Task: estimate the DFT (PBEsol) result for orthorhombic Ga<sub>3</sub>AlN<sub>2</sub>Sb<sub>2</sub> [Cmm2, #35] (same cell size and shape as Ga<sub>3</sub>AlN<sub>2</sub>As<sub>2</sub>).
Answer: DOS near E<sub>F</sub> (about ±0.2 eV) 0.335 states/eV per atom

Q: What does HSE06 hybrid DFT give for cubic Nb<sub>6</sub>PtAg [Pm-3, #200]?
A: The DOS near E<sub>F</sub> (about ±0.2 eV) is 0.863 states/eV per atom.

Q: What does OFR2 give for SrMgAg5 [I-4m2] (remark: doubtful)?
A: The DOS near E<sub>F</sub> (about ±0.2 eV) is 0.406 states/eV per atom.

Task: estimate the LAK result for orthorhombic HgSn<sub>3</sub>Te<sub>3</sub>Se [Amm2, #38].
Answer: DOS near E<sub>F</sub> (about ±0.2 eV) 0.066 states/eV per atom